Simulation summary

[PET-OMat-S (machine-learned potential)] MgIn2TiN4 (P-6m2), (11-20) surface, 3.5 Å film: surface energy σ = 1.31 J m⁻²
[HSE06@PBE] zinc-blende aluminum arsenide (110) (F-43m), 16.1 Å film: IP = 5.73 eV; vs experimental value: AlAs (F-43m): ionisation energy = 6 eV